C14 Laves phase TiCr<sub>2</sub> (ε<sub>biax</sub> = -2% in the (0001) plane) was studied in PBEsol, where its density of states within about 0.4 eV of the Fermi level equals 0.786 states/eV per atom, its energy relative to the unstrained cell equals 11.15 meV/atom and its mean in-plane stress, positive in tension equals -6.709 GPa.
monoclinic Cu<sub>3</sub>Ag<sub>6</sub>In<sub>2</sub> (C2/m) was studied in AM05 (remark: doubtful: it includes the strain energy of another functional's geometry), where its energy of formation equals 0.05 eV/atom.
Within SCAN+rVV10, orthorhombic Sr<sub>2</sub>LiAuP<sub>2</sub> (Pmm2) (remark: doubtful: it includes the strain energy of another functional's geometry) is found to have an energy of formation of -1.07 eV/atom.
Within HSE06, monoclinic PbSnMgTe<sub>3</sub> (C2/m) (C2 atomic arrangement with 57% mixed pairs) is found to have a volume of 30.9 Å³/atom.
Within TPSS, tetragonal CrPd<sub>9</sub>Ag<sub>2</sub> (P4/mmm) (magnetic ordering: ferromagnetic) (remark: doubtful) is found to have a net moment of 0.26 μB/atom.
Within HSE06, monoclinic V<sub>8</sub>CrTa (C2/m) is found to have a density of states within about 0.2 eV of the Fermi level of 0.903 states/eV per atom.
tetragonal ordered Hf<sub>0.8</sub>Zr<sub>0.2</sub>Fe (P4/mmm) was studied in vdW-DF-cx+SOC, where its density of states within about 0.2 eV of the Fermi level equals 0.507 states/eV per atom.
orthorhombic In<sub>4</sub>B<sub>3</sub>P<sub>7</sub> (Imm2) was studied in PBEsol (remark: doubtful: the gap is so narrow that the bands may be inverted), where its hole mass (harmonic mean over directions) equals 0.183 m_e.